Formula, Symmetry, System, Theory, Remark, Result
As3 In4 Sb1, P-4m2, "Te substituting for As (site 2 of 2), 1 of 12 replaced", r²SCAN+D3(BJ), -, theoretical E_LUMO − E_HOMO 0.000 eV
FeCo3B4, Pm, "Mn substituting for Co (site 1 of 3), 1 in 12", DFT-r2SCAN, -, DOS within ~0.4 eV of E_F 0.425 states/eV per atom; spin polarization around the Fermi energy -31.34 %; total magnetization of the cell 7.093 μ_B; maximum spin magnetic moment on a single atom 2.167 μ_B
RuRh4Al5, P4/mmm, "(101) surface, 11.7 Å film", DFT-r2SCAN, -, DOS within ~0.2 eV of E_F 0.378 states/eV per atom
Hf5Rh4Zn, P4/mmm, -, DFT-r2SCAN, -, lattice constant a 3.314 Å; lattice parameter c 15.75 Å; ρ_calc 13.14 g cm⁻³; average nearest-neighbor distance 2.817 Å; smallest interatomic separation 2.812 Å
Cu2AlTeSe2, Cm, "Cl substituting for Te, 1 in 6", r²SCAN+rVV10, -, DOS within ~0.4 eV of E_F 0.486 states/eV per atom
Fe1 Ni3, P4/nmm, "(100) facet, film thickness 4.9 Å", DFT-HSE06, -, magnetic moment per atom 1.43 μB per atom
CdHg2ZnS4, I-42m, "(100) surface, 14.3 Å film", DFT-HSE06, -, γ_surf 0.65 J m-2
Bi1 Ca2 Sb1, R3m, "(11-20) facet, film thickness 4.9 Å", r²SCAN+SOC, doubtful: it includes the strain energy of another functional's geometry, γ_surf 0.66 J m-2
Cu2 In1 Ni1, P4/mmm, "Sn substituting for In, 1 of 8 replaced", DFT-r2SCAN, -, substitutional energy 0.03 eV
Al2 Co1 Cu1 Ir2 Ti2, P-4m2, "neutral Cu-on-Al antisite defect, 32-atom host supercell", DFT-r2SCAN, -, average outward breathing displacement of the defect's nearest neighbours 0.022 Å; largest atomic shift in the host crystal 0.054 Å
Ag2 Ra1 S4 Si1, I222, -, HSE12s, -, theoretical E_g 2.14 eV
Nb1 O6 Sn1 Ta1, C2, -, TASK, -, theoretical E_g 2.60 eV
In5P2Sb3, Immm, "(010) surface, 5.8 Å film", DFT-HSE06, -, DOS within ~0.2 eV of E_F 0.457 states/eV per atom
In5 S7, C2/m, "Te substituting for S (site 3 of 4), 1 of 21 replaced", DFT-HSE06, -, substitutional energy 0.64 eV
Al3 Co2 Zn1, P4/mmm, -, DFT-HSE06, -, DOS within ~0.2 eV of E_F 0.196 states/eV per atom; spin polarization around the Fermi energy 6.17 %; maximum spin magnetic moment on a single atom 1.015 μ_B
Re1 S4 Se2 W2, Cm, -, SG4, doubtful: it includes the strain energy of another functional's geometry, ΔE_f -0.60 eV/atom
Hf2 S1 Se7 Ti2, P3m1, "Sc substituting for Ti (site 2 of 2), with 12.5% scandium", rMS-RPBEl, "doubtful: the average over energy may be far from the value at the Fermi level itself, and can even change the other way", DOS within ~0.4 eV of E_F 0.159 states/eV per atom
Zn4C4PN7, P1, -, DFT-PBEsol, -, ΔE_mix vs. I-42d ZnCN2 and I-42d ZnCP2 18.88 meV/atom
Cd3 Mg2 S5, R-3m, "(11-20) facet, film thickness 7.5 Å", PBEsol+D3(BJ), -, CBM depth below vacuum 4.40 eV
Au5Ag6Sn, Immm, -, HSE12s, -, theoretical E_g 0.00 eV
Bi1 Sc1 Se1, P4/nmm, -, DFT-HSE06, -, DOS within ~0.4 eV of E_F 0.431 states/eV per atom
Ba3 Bi1 O9 Rh2, P-3m1, -, DFT-r2SCAN, -, maximum spin magnetic moment on a single atom 0.818 μ_B
Hf1 Nb4 Ta4 Zr3, Cm, -, DFT-r2SCAN, -, mean interatomic distance between hafnium and its 14 nearest neighbouring atoms 3.108 Å; mean interatomic distance between zirconium and its 14 nearest neighbouring atoms 3.122 Å
Sc3Ti2N4, C2/m, -, DFT-PBEsol, -, theoretical E_g 0.00 eV
Cu1 Fe4 Ni1 O8, C2/m, -, DFT-r2SCAN, doubtful, maximum spin magnetic moment on a single atom 4.096 μ_B
Al2 Ca1 Te4, I422, -, DFT-PBEsol, -, ΔE_f -0.74 eV/atom
Mo15 Ta1, Pm-3m, -, DFT-PBEsol, -, DOS within ~0.4 eV of E_F 0.605 states/eV per atom
1T-platinum diselenide, P-3m1, "Li substituting for Pt, 1 of 9 replaced", DFT-r2SCAN, -, DOS within ~0.4 eV of E_F 0.287 states/eV per atom
Cd1 I3, C2, "neutral I monovacancy (site 1 of 4), 32-atom cell, Cd-rich growth conditions", SevenNet-0+D3(BJ) (machine-learned potential), doubtful: it relaxed to a cell whose proportions differ from the given one's by over 8%, E_form 0.66 eV
Ti4N3, I4/mmm, -, DFT-r2SCAN, -, DOS within ~0.4 eV of E_F 0.528 states/eV per atom
Au1 K1 Te2, P4/mbm, "(100) facet, film thickness 8.0 Å", revTPSS, -, CBM depth below vacuum 4.24 eV
Ir5 P1 Zr1, P4/mmm, "neutral Ir-on-Zr antisite defect, 28-atom host supercell", DFT-PBEsol, -, DOS within ~0.4 eV of E_F 0.627 states/eV per atom